DFT results

With DFT (PBEsol), we obtain for NiPt5Co10 [Pm] a mean distance from the Pt site to its 12 nearest neighbours of 2.606 Å.